With DFT (PBEsol), we obtain for Si8P7N (Cm) a volume of 18.8 Å³ per atom.
Calculations on the (100) surface of BaSrBiF2 (I4mm) (8.2 Å film) with hybrid DFT (HSE06) (remark: doubtful) yield a density of states within about 0.2 eV of the Fermi level of 0.231 states/eV per atom.
With DFT (r2SCAN), we obtain for the SnAuNiSb(11-20) surface (P3m1) (film thickness 8.2 Å) a surface energy of 0.86 J/m².
With r²SCAN-L, we obtain for Ti3SnC (Pm-3m) a volume of 15.2 Å³ per atom.
With optB88-vdW, we obtain for a neutral Pt vacancy in Ir3PtAl4 (P4/mmm) (32-atom cell, from the pure elements) (remark: doubtful: it includes the strain energy of another functional's geometry) a defect formation energy of 1.39 eV.
Calculations on ReWS4 (Pmmn) with vdW-DF3-opt2 yield a computed band gap of 0.00 eV.
With DFT (PBEsol), we obtain for Mg2EuSiGe (Cmcm) a density of 4.710 g/cm³, a mean distance to the nearest neighbour of 2.705 Å, a lattice constant a of 6.107 Å, a lattice constant b of 11.38 Å, a lattice constant c of 6.111 Å and a mean distance from Ge to its 5 nearest neighbours of 2.662 Å.
With DFT (PBEsol), we obtain for the (11-20) surface of U2PN2 (P-3m1) (3.7 Å film) a density of states within about 0.2 eV of the Fermi level of 2.137 states/eV per atom and a spin polarisation near the Fermi level of 95.32 %.
Calculations on Te substituting for As in BaMn2PAs (I4mm) (1 in 5) with DFT (r2SCAN) (remark: doubtful: the cells may be in different spin or electronic states, so their differences needn't come from the stated change) yield a density of states within about 0.4 eV of the Fermi level of 0.570 states/eV per atom.
With DFT (r2SCAN), we obtain for a V_Cu^{×} center in CuH3NCl (I213) (relative to the pure elements, supercell of 48 atoms) a defect formation energy of 1.32 eV.
Calculations on Pd11NiCo2Sb2 (I4/mmm) with SOGGA11 (remark: doubtful: it includes the strain energy of another functional's geometry) yield an energy of mixing from CoNi6Sb and CoPd6Sb in the P4/mmm structure of -12.67 meV/atom.
Calculations on an As_Ge center (site 2 of 3) in Pt3ZrCa2Ge4 (P-4m2) (with 12.5% arsenic) with DFT (PBEsol) yield a density of states within about 0.4 eV of the Fermi level of 0.436 states/eV per atom.
With DFT (LDA), we obtain for an O_i^{×} center in BiLa2O5 (C2) (32-atom supercell) (remark: doubtful) a computed widest gap near the Fermi level of 1.103 eV.
Calculations on Sr substituting for Ta (7-fold site) in Ta3B4 (Immm) (1 in 15) with DFT (r2SCAN) yield a density of states within about 0.4 eV of the Fermi level of 0.222 states/eV per atom.
Calculations on GaCdNO (Pca21) with DFT (PBEsol) yield a bulk modulus of 144 GPa.
Calculations on ZrHfK2O6 (Cm) with DFT (PBEsol) (remark: doubtful: two programs disagree under PBEsol) yield a hole mass (harmonic mean over directions) of 2.879 m_e.
With DFT (LDA), we obtain for a neutral Ni vacancy in NiAl4 (I4/mmm) (45-atom cell) (remark: doubtful) a density of states within about 0.4 eV of the Fermi level of 0.381 states/eV per atom.
Calculations on a (100) film of Sn3PdBa (~10 Å thick) with BLYP (remark: doubtful) yield a density of states within about 0.2 eV of the Fermi level of 0.446 states/eV per atom.
With HISS, we obtain for Cu4Pt5W (P4/mmm) a density of states within about 0.2 eV of the Fermi level of 0.381 states/eV per atom.
With HSEsol, we obtain for a V_Zn^{×} center in ZnPd5 (P-62m) (36-atom supercell) a density of states within about 0.4 eV of the Fermi level of 1.017 states/eV per atom.
With r²SCAN+rVV10, we obtain for HfZrTiN2 (Cm) a density of states within about 0.4 eV of the Fermi level of 0.410 states/eV per atom.
With DFT (PBEsol), we obtain for BiAu2Pt2Ba2AsSb2 (Pm) a density of states within about 0.4 eV of the Fermi level of 0.342 states/eV per atom and an energy of mixing from BaPtAuBiSb and BaPtAuAsSb in the P21/m structure of 8.791 meV/atom.
With DFT (PBEsol), we obtain for Sn2GeSi (P21/m) a bulk modulus of 56 GPa.
Calculations on a (110) film of Zn4Ag3Pt (approx. thickness 8 Å, Au instead of the outermost Ag) with DFT (PBEsol) yield a mean distance to the nearest neighbour of 2.647 Å, a height between the outermost atoms of 6.460 Å and a distance from a replaced site to the nearest atom of the rest of the film of 2.641 Å.